Calculated properties

Pt4Ni3 in R3, spins ferromagnetic
functional: TM
magnetization M: 0.54 μB/atom

Cs5AgO2Te in P4/mmm
functional: PBE0
calculated min. direct gap: 2.941 eV

InN in P4_2/mnm
functional: GFN1-xTB (tight binding)
C44: 21.86 GPa
Poisson's ratio (Voigt–Reuss–Hill average): 0.342
calculated Vickers hardness (empirical relation): 3.562 GPa
speed of sound (longitudinal, polycrystalline): 4.109 km/s
speed of sound (shear waves, polycrystal): 2.013 km/s
elastic Debye temperature θ_D: 255.1 K
measured: InN (P63mc): Vickers hardness 11.2 GPa, Debye temperature 660 K (calorimetric, fit over narrow temperature range, heat capacity Debye fit)

W3Pd2 in I4/mmm
functional: HSE03
calculated energy gap: 0.00 eV